First-principles data

MnTeO3 (space group Pnma) was studied in r2SCAN+U with spin-orbit coupling, where its canting angle of the magnetic moments equals 0.69 ° and its weak FM moment per magnetic site equals 0.059 μB.